the decomposition of adsorbed NH2 to adsorbed NH and adsorbed H on silicon-terminated TiSi(210) (indexed with b < c < a) was studied in RPBE//rev-vdW-DF2, where its intrinsic activation energy of the surface step, from the adsorbed reactant equals 1.05 eV.
Ta(NH3)I2* → Ta(NH2)(HI)I* on the N-terminated ε-TaN(10-11) surface was studied in RPBE//rev-vdW-DF2 (remark: this method puts whole depositions too far uphill), where its surface reaction energy ΔE, each adsorbate in its own cell equals 1.36 eV.
the reaction TiBr4* + H* → TiBr3* + HBr* on Si-terminated C54-TiSi2(111) was studied in RPBE//rev-vdW-DF2 (remark: this method puts whole depositions too far uphill), where its surface reaction energy ΔE, each adsorbate in its own cell equals 0.74 eV.
an isolated pair of neutral Cr and Lu atoms (lowest electronic state found, classical scattering by the repulsive part of the potential, by centre-of-mass energy) was studied in scalar-relativistic ωB97M-V (remark: not checked against measurements), where its cross section for momentum transfer at an energy of 100 eV equals 3.88 Å², its cross section for momentum transfer at an energy of 300 eV equals 2.52 Å², its cross section for momentum transfer at an energy of 1000 eV equals 1.46 Å² and its cross section for momentum transfer at an energy of 3000 eV equals 0.798 Å².
Within ωB97M-V//PBE0-D3(BJ), the gas-phase reaction InCl2(OCH2CF3) → InCl2 + OCH2CF3 (remark: not checked against measurements) is found to have a BDE_298 of 304.7 kJ/mol, a Gibbs energy change on reaction at 298 K and 1 bar of 249 kJ/mol, a Gibbs energy change on reaction at 500 K and 1 bar of 208 kJ/mol and a Gibbs energy change on reaction at 700 K and 1 bar of 167 kJ/mol.
Within r2SCAN, interstitial H in amorphous InGaZnO4 of low density (5.53 g/cm³) (168-atom sample no. 7, Fermi level at the conduction band minimum, against ½H2) (remark: a learned potential made the glass; not checked against measurements) is found to have a defect formation energy at the lowest-energy site, q = +1 of -1.13 eV and an E_form at the most stable site (q = -1, hydride only for q = -1) of 0.27 eV.
an unsupported 8-cation-layer (110) slab cleaved from ferroelectric o-Hf0.5Zr0.5O2 (Pca21) (polar c axis, alternating Hf and Zr planes, 2×1 supercell, clean surfaces) was studied in r2SCAN+rVV10 (remark: not checked against measurements; the k-mesh can miss a band edge), where its IP (average of both sides) equals 5.84 eV, its χ (mean of both faces) equals 1.82 eV and its theoretical E_g (counting any surface states) equals 4.02 eV.
MoOCl4 adsorbed on a full inhibitor layer of butanal (bound by butanal → C4H7O* + ½ H2; 4.0 per nm²) on clean W(110) surface (1.48 nm² periodic slab model) was studied in optB88-vdW//r2SCAN+rVV10 (remark: not checked against measurements; it binds more strongly between the inhibitors; the adsorbed precursor is ionized, so this holds only at about one per cell), where its adsorption energy of the intact molecule, negative when bound equals -1.33 eV.